Simulation summary

With r²SCAN, we obtain for Pd5NiGe4 (space group Pm) (-0.75% uniaxial strain along [100]) a density of states within about 0.2 eV of the Fermi level of 0.190 states/eV per atom, an energy relative to the unstrained cell of 0.118 meV/atom and a uniaxial stress, positive in tension of -0.508 GPa.

With LDA, we obtain for Sc$_3$CoZn$_2$ (space group P4/mmm, No. 123) a density of states within about 0.2 eV of the Fermi level of 0.803 states/eV per atom and a largest spin moment on one atom of 0.000 μB.

Calculations on Zn2GaMg (space group Pmma) (-2% uniaxial strain along [001]) with PBEsol yield a density of states within about 0.2 eV of the Fermi level of 0.304 states/eV per atom, an energy relative to the unstrained cell of 1.567 meV/atom and a uniaxial stress, positive in tension of -1.386 GPa.

Calculations on LaMnIn$_5$ (space group P4/mmm, No. 123) ((100)-plane biaxial strain: +0.5%) with rMS-RPBEl yield a density of states within about 0.2 eV of the Fermi level of 0.543 states/eV per atom, a spin polarisation near the Fermi level of -16.71 % and a largest spin moment on one atom of 3.389 μB.

Calculations on Rb$_2$CuVCl$_6$ (space group P$\bar{3}$m1, No. 164) with LDA yield a density of states within about 0.2 eV of the Fermi level of 0.682 states/eV per atom, a spin polarisation near the Fermi level of 99.50 % and a largest spin moment on one atom of 1.888 μB.

With r²SCAN, we obtain for Au$_4$CuSn$_4$ (space group I$\bar{4}$2m, No. 121) a density of states within about 0.2 eV of the Fermi level of 0.429 states/eV per atom.

With r²SCAN+D3(BJ), we obtain for TaPtSe$_3$Te (space group Cm, No. 8) ((100)-plane biaxial strain: -1%) a density of states within about 0.2 eV of the Fermi level of 0.555 states/eV per atom, an energy relative to the unstrained cell of 1.928 meV/atom and a mean in-plane stress, positive in tension of -1.296 GPa.

With r²SCAN, we obtain for CrCo$_2$Te$_4$ (space group C2/m, No. 12) (using the CrRh$_2$Te$_4$ cell parameters) a density of states within about 0.2 eV of the Fermi level of 0.398 states/eV per atom, a spin polarisation near the Fermi level of 61.62 % and a largest spin moment on one atom of 3.110 μB.